Relaxed structures from a DFT study of these cases:
- an O vacancy with added H near the interface of amorphous HfO2 on amorphous Al2O3
- an O vacancy near the interface of amorphous HfO2 on amorphous Al2O3

They can include metastable forms and reference structures, such as a clean host or a free molecule. Learned potentials proposed many of the starting structures, and made any amorphous part.

A periodic cell (Al52HHf40O157, charge -1), relaxed in r2SCAN:
250
Lattice="11 0 0 0 11 0 0 0 23.3476" pbc="T T T"
O 0.764 4.486 0.126
Hf 0.045 6.535 0.193
Hf 4.685 2.17 0.448
O 9.703 3.037 0.521
O 3.767 5.407 0.505
O 7.237 7.248 0.528
Hf 1.415 9.409 0.46
O 2.547 0.17 0.704
Hf 8.193 1.823 0.836
O 1.762 7.431 1.132
Hf 8.082 8.92 1.088
Hf 4.379 9.939 1.132
O 10.127 8.229 1.16
O 4.466 7.761 1.306
O 8.621 10.983 1.501
O 7.437 4.944 1.588
O 0.987 1.887 1.722
O 6.339 9.771 1.801
O 5.039 3.706 1.923
Hf 5.267 5.775 1.91
O 10.137 5.589 2.001
O 4.498 1.129 2.112
Hf 0.037 3.714 2.116
O 1.063 9.718 2.509
O 7.127 1.8 2.687
Hf 2.416 0.682 2.859
O 1.672 4.381 2.901
Hf 2.809 8.117 2.871
Hf 10.678 8.274 3.155
O 8.454 9.015 3.167
O 3.675 9.979 3.199
Hf 8.426 5.261 3.298
O 3.858 6.356 3.303
Hf 7.351 10.867 3.304
O 9.521 3.464 3.531
O 6.598 6.472 3.479
O 1.182 7.083 3.623
Hf 5.261 2.674 3.671
O 3.416 1.945 4.141
O 9.403 6.951 4.187
O 1.208 0.895 4.444
O 7.053 4.002 4.352
Hf 2.477 5.254 4.402
O 8.894 0.518 4.501
O 4.472 4.334 4.521
Hf 7.431 7.944 4.712
O 6.334 9.766 4.703
Hf 8.339 2.491 5.019
O 10.764 9.14 4.981
O 6.372 1.62 5.206
O 3.074 8.172 5.36
Hf 10.709 0.113 5.453
O 1.795 3.637 5.53
Hf 5.719 5.576 5.602
O 7.736 6.096 5.763
O 5.674 7.601 5.802
O 1.289 6.133 5.933
Hf 4.576 9.383 5.874
O 4.049 0.318 6.065
Hf 2.535 1.756 6.069
O 10.196 2.048 6.132
Hf 10.419 7.263 6.113
O 10.059 5.17 6.186
O 8.536 8.653 6.208
O 3.899 5.64 6.734
O 1.352 0.118 6.835
O 4.22 2.866 6.884
O 8.109 3.222 6.879
Hf 0.691 4.333 7.068
Hf 5.56 1.325 7.175
Hf 2.622 7.189 7.168
O 0.822 8.282 7.313
O 9.837 10.665 7.397
O 6.309 5.06 7.512
Hf 8.403 5.147 7.503
O 7.649 0.882 7.575
Hf 7.854 9.892 7.563
O 5.805 10.14 7.558
O 1.556 2.564 7.829
O 9.508 7.008 7.886
O 3.651 8.815 7.851
Hf 9.384 1.865 8.039
Hf 0.585 10.016 8.325
O 10.077 3.871 8.411
Hf 4.682 4.274 8.402
O 1.542 5.664 8.383
O 3.834 0.895 8.665
O 5.859 2.584 8.793
O 10.954 0.898 9.352
O 8.334 9.284 9.352
Hf 4.302 10.029 9.379
O 4.057 6.072 9.464
Hf 2.187 1.794 9.602
O 8.371 5.533 9.557
O 3.174 3.619 9.653
O 2.087 10.427 9.72
Hf 9.434 7.415 9.875
O 10.986 8.775 9.906
O 8.812 2.256 9.976
O 5.737 8.512 10.051
O 5.931 0.078 10.258
Hf 2.157 5.377 10.277
O 0.804 3.848 10.527
Hf 9.555 4.109 10.494
O 2.173 7.415 10.59
Hf 5.545 2.057 10.746
O 5.594 4.072 10.817
O 10.523 6.097 11.005
Hf 4.418 7.294 11.015
Hf 7.198 9.667 11.037
O 3.696 1.57 11.238
Hf 10.146 0.914 11.26
Hf 1.57 9.189 11.294
O 3.7 9.249 11.252
O 8.355 7.927 11.497
O 1.264 1.488 11.573
O 8.24 0.303 11.75
O 8.232 4.486 12.037
Al 6.493 4.838 12.044
O 10.153 2.75 12.099
O 3.241 5.798 12.135
O 6.081 6.575 12.089
O 10.915 10.186 12.105
Al 0.85 3.251 12.2
O 6.413 2.048 12.631
Al 2.715 1.261 12.709
Al 10.615 6.287 12.774
Al 7.454 7.391 12.971
H 0.595 7.609 12.995
O 6.801 9.146 12.99
O 0.574 4.832 13.114
O 2.089 10.412 13.172
Al 8.065 1.343 13.297
O 2.2 2.952 13.347
O 8.975 6.357 13.579
O 4.16 0.665 13.678
O 9.763 0.742 13.699
O 6.568 4.587 13.83
Al 3.06 6.354 13.766
Al 8.341 4.542 13.944
O 3.556 8.1 13.938
Al 0.273 10.681 13.86
Al 5.582 1.552 14.139
Al 3.544 9.985 14.223
O 8.591 2.811 14.278
O 6.979 0.495 14.513
O 4.495 5.856 14.646
Al 1.485 4.036 14.684
Al 6.836 9.737 14.662
O 0.856 1.178 14.846
O 6.761 7.34 14.75
Al 10.176 2.097 14.9
O 2.002 5.762 15.069
Al 4.954 7.584 15.074
Al 5.49 4.561 15.185
O 10.819 9.618 15.203
O 10.805 3.773 15.326
O 5.159 9.492 15.25
O 5.24 2.792 15.377
O 8.227 9.183 15.611
O 8.402 5.17 15.79
O 3 10.684 15.763
Al 8.217 7.283 15.876
Al 2.179 1.26 16.025
O 2.376 3.127 15.979
O 9.992 7.042 16.177
O 9.655 1.192 16.331
Al 10.21 5.13 16.419
Al 9.335 10.393 16.364
Al 0.064 8.423 16.487
O 4.358 7.429 16.721
Al 2.225 6.175 16.826
O 5.902 4.856 16.913
Al 4.349 10.221 16.98
Al 5.512 2.337 17.138
O 1.627 7.853 17.124
O 5.248 0.683 17.206
O 0.697 5.423 17.324
O 7.248 2.782 17.377
Al 7.675 4.585 17.353
O 7.404 7.154 17.493
Al 8.538 1.618 17.598
O 10.37 9.657 17.631
O 8.041 10.94 17.631
O 2.494 1.471 17.728
Al 2.553 3.307 17.772
O 9.559 4.271 17.892
O 3.212 5.128 17.86
Al 5.669 7.613 17.855
O 5.607 9.338 18.055
O 2.989 9.999 18.188
O 4.415 3.112 18.382
Al 4.92 4.929 18.453
Al 2.159 8.578 18.664
Al 6.976 10.177 18.769
O 1.176 3.478 18.931
Al 0.163 4.994 19.022
O 7.654 5.073 19.085
Al 2.73 0.441 19.242
O 9.173 1.998 19.164
O 5.364 6.525 19.171
Al 8.081 6.909 19.261
Al 10.741 10.31 19.252
O 9.815 6.729 19.394
O 7.809 8.805 19.529
O 0.906 0.565 19.554
Al 8.838 3.78 19.609
O 0.716 8.901 19.644
O 1.199 6.19 19.885
O 3.131 7.852 19.899
O 6.785 0.385 20.125
Al 1.036 2.245 20.204
O 5.388 4.368 20.243
O 2.788 1.94 20.26
Al 4.016 3.147 20.391
Al 0.046 7.45 20.394
O 9.545 10.741 20.444
O 10.297 4.195 20.526
O 3.836 10.596 20.503
Al 8.345 1.22 20.587
Al 2.75 6.252 20.753
O 7.882 2.986 20.898
Al 5.79 6.028 20.967
O 7.336 6.925 20.975
O 3.02 4.468 21.108
Al 4.05 8.832 21.104
Al 7.355 8.662 21.244
Al 5.328 0.224 21.279
O 5.107 2.169 21.409
O 5.748 9.316 21.426
Al 6.41 3.415 21.66
O 4.385 6.899 21.688
O 0.506 2.376 21.909
O 10.96 7.932 22.079
Al 9.697 10.603 22.204
Al 10.401 3.831 22.343
O 8.608 0.992 22.355
O 6.435 5.033 22.38
O 1.974 6.311 22.368
O 8.461 9.33 22.457
O 9.438 5.436 22.713
O 3.158 8.904 22.686
Al 2.518 4.519 22.888
O 0.256 10.94 22.95
O 5.109 0.277 23.051
O 2.836 2.748 23.234
Al 1.353 1.48 23.336
O 6.615 2.636 23.313
Al 7.789 5.667 23.334
Al 3.355 7.115 23.321

A periodic cell (Al52HHf40O157, net moment 1 μB), relaxed in r2SCAN:
250
Lattice="11 0 0 0 11 0 0 0 23.3476" pbc="T T T"
Al 3.317 7.164 0.013
O 0.764 4.52 0.144
Hf 0.058 6.558 0.242
Hf 1.202 9.505 0.342
Hf 4.702 2.303 0.442
O 2.427 0.172 0.53
O 9.679 3.084 0.508
O 3.762 5.455 0.524
O 7.13 7.261 0.628
Hf 8.178 1.847 0.814
Hf 4.522 9.993 0.965
O 10.065 8.236 1.149
Hf 8.076 8.947 1.091
O 1.754 7.606 1.162
O 4.431 7.828 1.322
O 8.603 10.985 1.474
O 7.488 4.973 1.592
O 0.996 1.942 1.672
Hf 5.364 5.822 1.846
O 6.32 9.828 1.796
O 4.408 1.159 2.01
O 5.069 3.762 1.955
O 10.2 5.652 2.015
Hf 0.074 3.773 2.147
O 0.889 9.855 2.353
O 7.062 1.763 2.619
O 3.443 9.936 2.643
Hf 2.346 0.722 2.754
O 1.651 4.403 3.037
Hf 2.905 7.996 3.062
Hf 10.673 8.315 3.147
O 8.441 9.029 3.168
Hf 8.432 5.26 3.341
O 3.913 6.278 3.321
Hf 7.377 10.889 3.371
O 9.541 3.476 3.525
O 6.594 6.461 3.489
Hf 5.279 2.626 3.66
O 1.194 7.164 3.696
O 3.473 1.817 4.139
O 9.42 6.956 4.183
O 7.079 3.963 4.337
O 1.241 0.861 4.429
O 8.954 0.549 4.486
O 4.493 4.218 4.607
Hf 2.589 5.161 4.599
Hf 7.454 7.93 4.733
O 6.346 9.745 4.727
O 3.207 8.531 4.948
Hf 8.378 2.5 5.046
O 10.772 9.145 4.971
O 6.435 1.551 5.146
Hf 10.759 0.098 5.475
O 1.888 3.514 5.565
Hf 5.702 5.548 5.621
O 7.736 6.04 5.739
O 5.749 7.579 5.866
O 1.308 6.044 6.048
Hf 4.623 9.271 6.031
O 4.159 0.253 6.086
Hf 2.613 1.627 6.099
O 10.036 5.078 6.122
Hf 10.507 7.177 6.095
O 10.272 2.078 6.172
O 8.575 8.601 6.219
O 3.794 5.867 6.445
O 1.405 0.015 6.813
O 8.079 3.162 6.901
O 4.318 2.805 6.994
Hf 0.616 4.122 7.011
Hf 5.636 1.233 7.176
O 0.906 8.194 7.314
O 9.892 10.619 7.408
O 7.714 0.811 7.488
O 6.249 5 7.502
Hf 8.398 5.097 7.479
Hf 7.908 9.826 7.581
Hf 2.541 6.924 7.651
O 5.863 10.112 7.689
O 1.579 2.423 7.83
O 3.674 8.679 7.849
O 9.562 6.914 7.857
Hf 9.413 1.78 8.073
O 10.041 3.792 8.409
O 1.472 5.327 8.409
Hf 0.64 9.93 8.353
Hf 4.852 4.029 8.61
O 3.829 0.785 8.677
O 5.978 2.35 8.915
O 4.062 5.915 9.26
O 10.995 0.815 9.37
O 8.368 9.246 9.373
Hf 4.268 9.924 9.42
O 8.332 5.46 9.525
Hf 2.178 1.672 9.625
O 3.161 3.517 9.673
O 2.1 10.312 9.766
Hf 9.409 7.323 9.86
O 10.942 8.685 9.865
O 8.839 2.143 9.981
O 2.166 7.285 10
O 5.787 8.435 10.001
Hf 2.138 5.214 10.31
O 5.835 10.939 10.43
O 0.768 3.73 10.531
Hf 9.536 4.027 10.499
O 5.583 3.988 10.767
Hf 4.51 7.132 10.842
Hf 5.571 1.892 10.865
O 10.514 5.982 10.941
Hf 7.227 9.592 11.067
O 3.642 8.946 11.211
Hf 10.184 0.825 11.291
O 3.687 1.513 11.252
Hf 1.492 8.877 11.317
O 8.322 7.832 11.478
O 1.256 1.436 11.615
O 8.243 0.25 11.775
O 8.203 4.393 12.024
Al 6.477 4.738 12.045
O 3.241 5.88 12.014
O 6.091 6.48 12.036
O 10.13 2.691 12.113
O 10.978 10.097 12.11
Al 0.829 3.188 12.224
Al 2.719 1.214 12.737
O 6.462 2.067 12.68
Al 10.604 6.303 12.716
H 1.525 7.514 12.851
Al 7.434 7.311 12.973
O 6.816 9.085 13.009
O 0.609 4.841 13.055
O 2.131 10.445 13.232
Al 8.122 1.322 13.316
O 2.212 2.946 13.346
O 8.946 6.278 13.547
O 4.245 0.655 13.643
Al 2.933 6.558 13.648
O 9.823 0.72 13.687
O 6.541 4.545 13.843
Al 0.343 10.662 13.869
Al 8.327 4.513 13.964
O 3.63 8.198 14.01
Al 5.629 1.549 14.185
O 8.618 2.791 14.302
Al 3.592 10.023 14.263
O 7.022 0.478 14.526
O 4.419 5.868 14.529
Al 1.511 4.119 14.652
Al 6.844 9.717 14.671
O 6.747 7.299 14.759
O 0.877 1.2 14.872
Al 10.222 2.108 14.904
O 1.979 5.861 15.036
Al 4.94 7.556 15.07
Al 5.398 4.581 15.158
O 10.839 9.626 15.213
O 10.829 3.813 15.31
O 5.204 9.521 15.341
O 5.227 2.773 15.422
O 8.236 9.173 15.616
O 8.409 5.179 15.798
O 3.096 10.828 15.78
Al 8.204 7.292 15.886
Al 2.2 1.356 16.027
O 2.396 3.216 15.97
O 9.976 7.061 16.191
O 9.673 1.21 16.33
Al 10.239 5.172 16.416
Al 9.332 10.41 16.353
Al 0.054 8.437 16.5
O 4.308 7.351 16.709
Al 2.288 6.261 16.794
O 5.859 4.885 16.893
Al 4.356 10.306 17.012
O 1.626 7.916 17.146
Al 5.523 2.379 17.193
Al 7.643 4.657 17.342
O 0.736 5.492 17.319
O 5.334 0.707 17.414
O 7.261 2.844 17.381
O 7.361 7.173 17.487
Al 8.539 1.656 17.571
O 10.349 9.678 17.634
O 8.028 10.981 17.606
O 2.506 1.563 17.735
Al 2.541 3.4 17.765
Al 5.62 7.627 17.838
O 9.6 4.378 17.933
O 3.202 5.178 17.886
O 5.515 9.335 18.058
O 2.956 10.078 18.195
O 4.416 3.169 18.421
Al 4.909 4.981 18.46
Al 2.124 8.659 18.679
Al 6.854 10.287 18.687
O 1.177 3.546 18.938
Al 0.172 5.051 19.01
O 9.156 2.059 19.144
O 7.635 5.137 19.077
Al 2.696 0.517 19.241
O 5.325 6.58 19.188
Al 10.701 10.376 19.233
Al 8.021 6.992 19.269
O 0.863 0.641 19.534
O 9.742 6.897 19.494
O 7.651 8.886 19.499
Al 8.835 3.85 19.593
O 0.695 8.996 19.678
O 1.135 6.265 19.938
O 3.077 7.928 19.937
O 6.72 0.447 20.102
Al 1.004 2.31 20.191
O 2.756 1.997 20.286
O 5.371 4.441 20.276
Al 3.987 3.215 20.387
O 9.466 10.787 20.398
Al 8.284 1.289 20.54
O 10.287 4.247 20.541
Al 0.019 7.561 20.453
O 3.796 10.657 20.531
Al 2.704 6.319 20.77
O 7.858 3.056 20.872
Al 5.74 6.102 20.989
O 7.277 7 20.998
O 2.994 4.541 21.112
Al 3.992 8.903 21.137
Al 7.259 8.741 21.208
Al 5.295 0.326 21.259
O 5.081 2.253 21.419
Al 6.398 3.502 21.647
O 5.673 9.391 21.552
O 4.336 6.977 21.717
O 0.486 2.421 21.904
Al 9.553 10.635 22.144
O 0.075 8.094 22.164
O 8.49 1.021 22.317
Al 10.386 3.88 22.348
O 6.407 5.112 22.417
O 1.948 6.358 22.415
O 8.398 9.318 22.44
O 9.451 5.548 22.721
O 3.124 8.976 22.774
Al 2.515 4.574 22.891
O 0.09 10.964 22.892
O 5.179 0.411 23.038
O 2.836 2.811 23.224
Al 1.357 1.561 23.279
O 6.633 2.737 23.303
Al 7.79 5.736 23.34

A periodic cell (Al52HHf40O157, charge +2, net moment 1 μB), relaxed in r2SCAN:
250
Lattice="11 0 0 0 11 0 0 0 23.3476" pbc="T T T"
Al 3.312 7.147 0.058
O 0.749 4.501 0.171
Hf 0.04 6.536 0.291
Hf 1.192 9.485 0.312
Hf 4.7 2.242 0.428
O 2.423 0.152 0.534
O 9.666 3.071 0.521
O 3.752 5.444 0.569
O 7.052 7.234 0.636
Hf 8.172 1.82 0.79
Hf 4.481 9.972 1.016
Hf 8.012 8.925 1.057
O 1.696 7.61 1.25
O 9.968 8.174 1.168
O 4.398 7.818 1.376
O 8.575 10.958 1.464
O 7.474 4.976 1.594
O 0.971 1.923 1.668
Hf 5.372 5.818 1.841
O 6.294 9.812 1.8
O 5.064 3.726 1.938
O 4.418 1.086 2.013
O 10.172 5.598 2.033
Hf 0.05 3.738 2.145
O 0.802 9.925 2.31
O 7.057 1.762 2.6
Hf 2.318 0.708 2.727
O 3.37 9.89 2.71
O 1.65 4.428 2.993
Hf 2.822 7.966 3.138
Hf 10.563 8.49 3.122
O 8.418 9.056 3.164
Hf 8.449 5.278 3.325
O 3.869 6.271 3.348
Hf 7.353 10.89 3.347
O 9.537 3.47 3.544
O 6.574 6.441 3.499
Hf 5.289 2.594 3.612
O 1.02 7.298 3.83
O 3.432 1.864 4.072
O 9.401 7.011 4.165
O 7.082 3.965 4.34
O 1.229 0.832 4.412
O 8.945 0.567 4.471
Hf 2.661 5.009 4.54
O 4.543 4.203 4.572
O 6.254 9.713 4.619
Hf 7.453 7.945 4.725
Hf 8.383 2.512 5.029
O 10.687 9.202 5.03
O 6.45 1.544 5.13
O 3.176 8.398 5.061
Hf 10.724 0.152 5.477
O 1.83 3.449 5.511
Hf 5.782 5.524 5.57
O 7.789 6.043 5.687
O 5.72 7.526 5.844
Hf 10.788 7.157 5.897
O 4.169 0.239 5.973
Hf 2.621 1.595 6.017
O 1.521 6.015 6.019
Hf 4.654 9.272 5.964
O 10.173 5.115 6.066
O 10.297 2.089 6.197
O 8.392 8.75 6.231
O 3.93 5.571 6.693
O 1.414 0.047 6.794
O 4.277 2.788 6.827
O 8.185 3.228 6.882
Hf 0.697 4.151 7.007
Hf 5.623 1.261 7.114
O 1.039 8.207 7.269
Hf 8.493 5.168 7.396
O 7.707 0.905 7.511
O 6.365 4.987 7.469
O 9.903 10.679 7.468
Hf 2.676 6.95 7.648
Hf 7.904 9.92 7.637
O 5.865 10.147 7.62
O 9.688 7.001 7.707
O 1.652 2.463 7.816
O 3.774 8.692 7.873
Hf 9.42 1.852 8.079
Hf 4.734 4.158 8.307
Hf 0.674 9.938 8.278
O 10.147 3.836 8.428
O 1.521 5.392 8.42
O 3.859 0.803 8.507
O 5.892 2.509 8.784
O 4.121 5.941 9.295
O 0.023 0.927 9.425
O 8.419 5.537 9.436
O 8.405 9.218 9.404
Hf 4.359 10.017 9.361
Hf 2.277 1.663 9.518
O 3.229 3.524 9.716
Hf 9.454 7.394 9.665
O 2.138 10.398 9.675
O 0.017 8.727 9.835
O 8.77 2.289 9.997
O 2.29 7.365 9.958
O 5.809 8.485 10.028
O 6.057 0.01 10.22
Hf 2.227 5.252 10.298
Hf 9.626 4.13 10.448
Hf 5.744 2.009 10.749
O 0.76 3.938 10.653
Hf 4.455 7.24 10.828
O 5.73 4.008 10.924
O 10.456 6.172 10.948
O 3.893 1.296 11.08
Hf 7.248 9.606 11.058
Hf 1.54 8.945 11.243
O 3.657 9.103 11.196
Hf 10.157 0.868 11.297
O 8.371 7.736 11.534
O 1.482 1.523 11.687
O 8.285 0.248 11.758
O 3.161 6.024 12.013
O 0.017 10.165 12.039
O 10.183 2.742 12.078
Al 6.539 4.888 12.136
O 8.349 4.889 12.089
O 5.949 6.572 12.117
Al 0.892 3.121 12.205
Al 2.925 0.761 12.44
Al 9.45 6.452 12.411
O 6.49 1.982 12.681
O 6.675 9.227 12.991
Al 7.08 7.506 13.122
O 2.142 10.271 13.135
O 1.933 3.821 13.335
Al 8.098 1.253 13.373
O 10.278 5.219 13.488
O 4.193 0.578 13.658
O 9.838 0.711 13.662
Al 2.915 6.343 13.725
Al 0.336 10.652 13.845
O 6.679 4.607 13.893
O 8.561 6.935 13.882
Al 8.507 4.509 14.065
H 10.852 5.702 14.097
O 3.426 8.073 14.062
Al 5.606 1.49 14.164
O 8.668 2.762 14.257
Al 3.5 9.914 14.333
O 6.984 0.428 14.575
O 4.385 5.766 14.578
O 0.949 1.264 14.743
Al 6.723 9.662 14.769
Al 10.254 2.092 14.905
O 6.47 7.511 14.875
Al 1.544 4.09 14.994
O 1.889 5.857 15.13
Al 5.464 4.534 15.161
Al 4.732 7.519 15.159
O 10.854 9.635 15.201
O 5.023 9.52 15.346
O 5.264 2.752 15.368
O 10.873 3.745 15.483
O 8.2 9.184 15.625
Al 8.242 7.294 15.729
O 8.472 5.145 15.803
O 2.939 10.732 15.799
O 2.528 3.122 16.043
Al 2.171 1.295 16.056
O 10.005 7.052 16.211
O 9.692 1.185 16.314
Al 9.3 10.396 16.367
Al 10.25 5.196 16.517
Al 0.06 8.441 16.506
O 4.185 7.283 16.8
O 5.847 4.86 16.897
Al 2.317 6.283 16.915
Al 4.291 10.286 17.02
Al 5.541 2.365 17.165
O 1.606 7.922 17.199
O 5.273 0.697 17.305
O 7.278 2.853 17.354
Al 7.636 4.709 17.356
O 0.758 5.485 17.394
O 7.384 7.065 17.42
Al 8.552 1.663 17.56
O 10.343 9.679 17.63
O 8.012 10.993 17.602
O 2.441 1.488 17.771
Al 5.641 7.571 17.811
Al 2.581 3.317 17.861
O 9.592 4.402 17.99
O 3.196 5.119 17.965
O 5.538 9.298 17.961
O 2.965 10.044 18.247
O 4.435 3.11 18.428
Al 4.915 4.937 18.494
Al 2.104 8.643 18.732
Al 6.855 10.241 18.665
O 1.159 3.509 18.965
O 9.157 2.04 19.143
Al 0.168 5.021 19.073
O 7.599 5.104 19.109
O 5.349 6.559 19.188
Al 10.679 10.349 19.243
Al 2.667 0.475 19.294
Al 8.011 6.949 19.262
O 9.725 6.876 19.534
O 7.625 8.828 19.457
O 0.841 0.6 19.597
Al 8.812 3.826 19.609
O 0.666 8.971 19.71
O 1.109 6.233 20.016
O 3.056 7.889 19.973
O 6.689 0.407 20.075
Al 0.975 2.28 20.216
O 2.74 1.985 20.292
O 5.332 4.42 20.297
Al 3.964 3.196 20.443
O 9.419 10.742 20.384
Al 8.255 1.255 20.518
Al 10.996 7.541 20.498
O 10.258 4.215 20.572
O 3.755 10.626 20.58
Al 2.685 6.293 20.827
O 7.816 3.01 20.853
Al 5.733 6.087 21
O 7.279 6.974 21.016
O 2.971 4.518 21.171
Al 7.253 8.713 21.179
Al 3.98 8.863 21.164
Al 5.283 0.274 21.262
O 5.061 2.219 21.451
O 5.667 9.357 21.514
Al 6.381 3.475 21.654
O 4.328 6.952 21.748
O 0.478 2.409 21.927
Al 9.541 10.611 22.132
O 0.083 8.097 22.213
O 8.479 0.999 22.3
Al 10.38 3.869 22.366
O 6.394 5.084 22.419
O 8.377 9.293 22.428
O 1.939 6.353 22.482
O 9.444 5.546 22.742
O 3.114 8.945 22.81
Al 2.506 4.553 22.945
O 0.082 10.947 22.876
O 5.171 0.346 23.045
Al 1.347 1.541 23.278
O 6.623 2.711 23.305
O 2.831 2.785 23.257
Al 7.771 5.73 23.329
